First-principles data

O vacancy with added N near the amorphous Al2O3/amorphous InGa3Zn2O8 interface, 0.3 Å into the a-InGa3Zn2O8 from interface 1 by HISS (remark: one site in one model; includes a wider rearrangement of the stack; a lower structure may be missing; the passivant doesn't stay bonded at the defect; a nearby site is lower; a lower state of another sort isn't counted; an unsure charge correction; its depth differs with its charge; not checked against measurements) => energy released on binding a free N atom, with the Fermi level at the valence-band maximum of amorphous InGa3Zn2O8 7.02 eV
an O vacancy with added N near the interface of amorphous Al2O3 on β-Ga2O3(-201), 0.7 Å into the amorphous Al2O3 from interface 2 by HSE06 (remark: one site in one model; a lower structure may be missing; not checked against measurements) => energy gain on capture of a free N atom (positive if bound) without change of the charge state +2 1.26 eV, binding energy (positive if bound) relative to a free N atom (Fermi level at mid-gap of β-Ga2O3) 1.79 eV
V_O–N pair near the amorphous SiO2/β-Ga2O3(-201) heterointerface, site 1.0 Å deep in the β-Ga2O3 layer from interface 1 by HISS (remark: one site in one model; the passivant doesn't stay bonded at the defect; includes a wider rearrangement of the stack; not checked against measurements) => binding energy (positive if bound) relative to a free N atom (Fermi level at the VBM of β-Ga2O3) 8.70 eV
V_O–N pair near the Al2O3/Al0.25Ga0.75N(0001) heterointerface, 0.8 Å inside the a-Al2O3 layer, measured from interface 1 with the Ga-face (0001) of Al0.25Ga0.75N by HISS (remark: one site in one model; not checked against measurements) => energy gain on capture of a free N atom (positive if bound) without change of the charge state +1 3.98 eV, energy gain on capture of a free N atom (positive if bound) without change of the charge state 0 5.22 eV, energy released on binding a free N atom with the Fermi level at the bottom of the Al0.25Ga0.75N conduction band 6.82 eV
V_O–N pair near the HfO2/GaN(0001) heterointerface, 0.8 Å inside the a-HfO2 layer, measured from interface 1 with the Ga-face (0001) of GaN by HSE06 (remark: one site in one model; includes a wider rearrangement of the stack; a lower structure may be missing; not checked against measurements) => energy gain on capture of a free N atom (positive if bound) without change of the charge state +2 3.23 eV, E_b vs. free N atom (E_F = E_V of GaN, positive when bound) 3.90 eV, N removal energy referenced to the free atom at E_F = (E_c + E_v)/2 of GaN (positive if bound) 4.69 eV
V_O–N pair near the amorphous HfO2/1L WS2 heterointerface, 1.1 Å into the a-HfO2 from interface 1 by r²SCAN+rVV10 (remark: one site in one model; the defect moves or rebonds away from this site; a lower structure may be missing; not checked against measurements) => energy gain on capture of a free N atom (positive if bound) without change of the charge state +2 1.74 eV, N binding energy vs. the free atom, positive when bound, E_F at the 1L-WS2 VBM 1.85 eV, binding energy (positive if bound) relative to a free N atom, Fermi level at mid-gap of monolayer WS2 2.71 eV, energy released on binding a free N atom, Fermi level at the conduction band minimum of monolayer WS2 4.35 eV